Within scalar-relativistic r2SCAN, the osmium–thallium neutral-atom pair in isolation (lowest-energy electronic solution found, classical scattering integral over the repulsive part of the pair potential, Tl impact on Os at rest, energy as E_lab) (remark: not checked against measurements) is found to have a Sn(E = 207 eV) of 615 eV Å², a Sn(E = 622 eV) of 1220 eV Å², a Sn(E = 2074 eV) of 2400 eV Å² and a Sn(E = 6223 eV) of 4200 eV Å².

Co on Ti's site in rutile TiO2 [P42/mnm] (charge +1, spin 1, about C1 symmetry, nucleus: Co with 6 O at 1.81 to 1.92 Å, part of the defect, 1.81 Å from the atom with the most spin) was studied in PBEsol on HSE06 geometries (remark: this charge is never the stable one), where its spin-up minus spin-down electron count in the atom's Voronoi cell equals 0.857 electrons.

Within PBEsol on r2SCAN geometries, Ge on Ni's site in Ni3Si [Pm-3m] (remark: not checked against measurements) is found to have a heat of solution of germanium (references: bulk Ge and bulk Ni) of 0.55 eV.

Within r2SCAN-D4/SMD//B3LYP-D4 with no outer waters, the aqueous conversion of [Ti(C10H14N2O8)(H2O)2]²⁺ (dodecahedral, singlet, ligand bound by 2 amine N and 4 carboxyl O, protonated at carboxyl O ×2) to [Ti(C10H14N2O8)(H2O)]²⁺ (pentagonal bipyramidal, singlet, ligand bound by 2 amine N and 4 carboxyl O, protonated at carboxyl O ×2) (balanced by liquid water; ligand, in any protonation state: ethylenediaminetetraacetate) (remark: not checked against measurements) is found to have a standard Gibbs energy change at 25 °C of -4.9 kJ/mol.

Within DD-PBE0 on HSE06 geometries, O replacing N complexed with Ge replacing Al in wurtzite aluminum nitride [P63mc, hexagonal] (charge +1, spin 1/2, about Cs symmetry, nucleus: Al with 4 N at 1.87 to 1.90 Å, 6.31 Å from the atom with the most spin, mean of 2 alike) (remark: this charge is never the stable one) is found to have a ²⁷Al quadrupolar coupling constant of 2.05 MHz and a spin-up minus spin-down electron count in the atom's Voronoi cell of 0.002 electrons.

Within optB86b-vdW, a GaSe/HfSSe van der Waals heterostructure with GaSe below and HfSSe above, AbbA BcA stacked, HfSSe sequence S-Hf-Se from the bottom (sites labeled bottom to top, uppercase for anions and lowercase for cations, strained to the same lattice parameter) (remark: not checked against measurements) is found to have a ΔV (top vacuum − bottom vacuum) of -49.8 mV, an ω_shear (rigid layers) of 13.5 cm^-1 and a LB mode frequency (rigid-layer approximation) of 27.5 cm^-1.

Within HSE06 hybrid DFT, Co replacing Zr in monoclinic zirconia [P21/c, monoclinic] (charge +1, spin 2, about C1 symmetry, nucleus: O with 1 Co at 1.73 Å and 2 Zr at 2.25 to 2.26 Å, 1.73 Å from the atom with the most spin) (remark: a lower, rearranged state exists; the ground state is unsure) is found to have an isotropic hyperfine parameter a for ¹⁷O of -11.9 MHz, an A_dip(¹⁷O) (A∥ = A_iso + 2A_dip) of -8.11 MHz, a ¹⁷O NQCC of -4.12 MHz, an asymmetry of the EFG tensor of 0.82, a spin-up minus spin-down electron count in the atom's Voronoi cell of 0.336 electrons and an integrated s spin density inside the atomic PAW sphere of 0.008 electrons.

GeTe [R3m] (polar rhombohedral structure, in biaxial tension in (0001), equal strains in the plane, free along its normal) was studied in RPBE (remark: past the first instability in r2SCAN), where its average biaxial true stress at 15% equibiaxial strain equals 7.08 GPa and its average biaxial true stress at 16% equibiaxial strain equals 6.91 GPa.

Within ωB97X-D3(BJ), gaseous SbCl3(PMe3)⁺ (doublet, in loosely held pieces, cation of: trichloro(trimethylphosphine)antimony) is found to have a ZPE of 3.209 eV.

The Ag interstitial in ordered Mg0.75Cd0.25Te [P-43m, cubic] (ordered phase of the alloy) was studied in HSE06 hybrid DFT, where its nearest-neighbour Ag–Te distance, charge state +1 equals 2.84 Å.

Within dielectric-dependent range-separated hybrid r2SCAN, free-standing GaS monolayer with an Pd adatom is found to have a stable charge state at midgap Fermi level of 0.00 e, a most positive stable charge state of 1 e and a lowest stable charge state of -2 e.

Within RPBE on rescaled r2SCAN geometries, the V_C–O complex in vanadium carbide [Fm-3m, cubic] (remark: not checked against measurements; run without spin, though r2SCAN would give the crystal moments) is found to have a log10 of the vacancy-to-host-atom ratio at which half of the oxygen is trapped at 100 °C of -34.0, a log10 of the vacancy-to-host-atom ratio at which half of the oxygen is trapped at 400 °C of -18.6 and a log10 of the vacancy-to-host-atom ratio at which half of the oxygen is trapped at 800 °C of -11.4.

Within RPBE on rescaled r2SCAN geometries, an added nitrogen atom in amorphous Ta50C25N25 (in one cell, at the highest saddle of the easiest endless path, with nearby atoms Ta 2.01, C 2.06, Ta 2.09, Ta 2.13 Å away, without zero-point energy) (remark: not checked against measurements; a most stable site has a host atom moved to another place, and a lower one may have been missed; exchange with the host's own atoms wasn't searched, and may be easier; for H in metallic glasses such barriers are mostly above the measured ones; a learned potential made the glass) is found to have an Ea,diff of 2.86 eV.

Within LAK ΔSCF on r2SCAN geometries, a Ti atom (bonded to 1 C at 2.23 Å, 1 N at 2.23 Å, 3 Al at 2.68 to 2.94 Å and 1 Hf at 3.20 Å; bonded to the added N; in the electrode's outer plane) at N on O's site (1.7 Å into the monoclinic HfO2(001) from the electrode's outer plane) in a stack of Ti3AlC–monoclinic HfO2–Ti3AlC junction with all three layers (001)-oriented (remark: atoms' shifts narrowly missed their lab check; one small model of the interface; atoms move off their sites; the stack's own moments are left out) is found to have an EB(Ti 2p, with defect) − EB(Ti 2p, same atom without defect) of -0.10 eV.

Within HSE06 on r2SCAN+rVV10 geometries, monoclinic (P21/c) Hf0.5Zr0.5O2 with Be on 3.12% of the cation sites and compensating vacancies on 1.56% of the O sites (clamped to the polar phase's (111) plane at +2% biaxial strain, in its own lowest orientation, one quasi-random Zr16Hf15BeO63 cell) (remark: not checked against measurements) is found to have a HOMO offset relative to the polar Pca2_1 film, with levels aligned at the anions of -0.11 eV and a conduction band minimum relative to that of the polar Pca21 film (aligned at the anions) of -0.35 eV.

Within HSE06 on r2SCAN geometries, an O atom (bonded to 4 In; 3.75 Å from the defect) at an O vacancy (charge +2; the missing O was bonded to 1 In and 3 Zn; nearest metals Zn at 1.9 Å, Zn at 2.4 Å, Zn at 2.4 Å, In at 2.6 Å and Zn at 3.1 Å) in amorphous In-Ga-Zn oxide (In:Ga:Zn = 2:1:2) (remark: such values missed their lab check; a learned potential made the glass) is found to have a C_Q(¹⁷O) of 4.24 MHz.

Ca on La's site in hexagonal La2O3 [P-3m1] was studied in DD-RSH-CAM (remark: a further charge may be stable; this method missed its lab check), where its highest stable charge state equals 1 e and its minimum stable charge state equals -1 e.

Within HSE06 hybrid DFT, the H interstitial complexed with C replacing P in cubic indium phosphide [F-43m, cubic] (energetically preferred configuration in each charge state) is found to have a change in defect formation energy at -1.5% volumetric strain under hydrostatic deformation, charge state 0 of -48 meV, a change in defect formation energy at +1.5% volumetric strain under hydrostatic deformation, charge state 0 of 44 meV, a change in defect formation energy at -2% biaxial strain in the (001) plane, most favorable orientation, charge state 0 of -73 meV, a change in defect formation energy at +2% biaxial strain in the (001) plane, most favorable orientation, charge state 0 of 44 meV, a formation enthalpy change of the defect in charge state 0 with uniaxial loading along [110] to -1% strain, preferred orientation of -31 meV and a formation enthalpy change of the defect in charge state 0 with uniaxial loading along [110] to +1% strain, preferred orientation of -7 meV.

heavily doped GaP (F-43m) with 3.12% substitution of Ga by Cd ([Cd] = 7.7×10²⁰ cm⁻³) (periodic dopants in charge state q = 0, undoped lattice parameters from r2SCAN, w/o SOC) was studied in r2SCAN meta-GGA (remark: the same calculation in HSE06 missed its lab check), where its optical effective mass of the valence-band holes equals 0.475 m_e and its bare plasma frequency ωp equals 1.50 eV.

Within rev-vdW-DF2//r2SCAN+rVV10, the etch step (*O)3Si(NH2) + HCl(g) → (*O)2SiCl(NH2) + *OH (HCl breaking the Si-O back bond) on α-cristobalite SiO2(101) with 4.9 NH2 per nm² (A_cell = 1.63 nm²) (remark: not checked against measurements; a proton is already shared or passed in the adsorbed state; the surface is metastable, as it has a lower form) is found to have an adsorption energy E_ads before reaction (negative = exothermic) of -0.70 eV.

Within r2SCAN meta-GGA, niobium nitride [Fm-3m, cubic] (under uniaxial compression along [100], all other stress components relaxed) (remark: in r2SCAN the structure is unstable, or nearly so, even before it's strained) is found to have a (V − V0)/V0 at 27% strain in compression of 9.1 % and a (V − V0)/V0 at 28% strain in compression of 10.4 %.

An O atom (of a hydroxyl; neighbours Ga at 1.87 Å (which has 4 O), In at 2.19 Å (5 O); H at 0.999 Å; 1.0 Å from the defect) at interstitial H (charge +1; as a hydroxyl; nearest metals Ga at 2.4 Å, In at 2.6 Å, Ga at 2.7 Å, Ga at 2.9 Å and Ga at 3.0 Å) in amorphous InGaO_x (In/Ga = 1/5) was studied in r2SCAN with half a core hole (remark: such values missed their lab check; a learned potential made the glass), where its O K-edge XAS onset shift vs. the same atom in the defect-free structure equals 1.26 eV and its O K-edge XAS spectral centroid relative to that of the same atom in the absence of the defect equals 1.08 eV.

CH2 adsorbed on Ir(111) precovered with 1.9 (MeCp) per nm² (1.61 nm² cell) was studied in r2SCAN+rVV10//rev-vdW-DF2 (remark: the same calculation in rev-vdW-DF2 missed its lab check on clean surfaces; an adsorbed state may be short-lived; the clean surface's cell may differ in width), where its ΔΔE_ads vs. clean surface (positive = weaker binding) equals 0.12 eV.

An O atom (bonded to 2 In and 1 Ga; 3.10 Å from the defect) at an O vacancy holding two H (charge +2; as one H on metal and a hydroxyl; the missing O was bonded to 2 Ga and 1 Zn; nearest metals Ga at 1.8 Å, Ga at 1.9 Å, Zn at 2.6 Å, Zn at 3.2 Å and Ga at 3.4 Å) in amorphous indium gallium zinc oxide with an atomic ratio of In:Ga:Zn = 1:3:6 was studied in r2SCAN meta-GGA (remark: not checked against measurements; a learned potential made the glass; without the cell's charged background, about 0.2 eV higher per unit of positive charge; with the core hole its sign may differ), where its initial-state chemical shift of the O 1s binding energy from its mean in the defect-free film equals -0.36 eV and its ΔEB(O 1s, initial state) with respect to the same site in the defect-free cell equals 0.15 eV.